DFT results

compound & space group & method & result \\
\hline
intermetallic Co$_3$Cu$_3$Al$_2$ & Amm2 & PBEsol & density of states within about 0.2 eV of the Fermi energy 0.919 states/eV per atom; electron spin polarization in an energy window around E$_F$ -50.00 %; maximum site-projected spin moment 0.885 μB \\
SnZnSe$_2$ (tin zinc selenide) & P3m1 & evGW@r2SCAN & calculated direct band gap 1.319 eV \\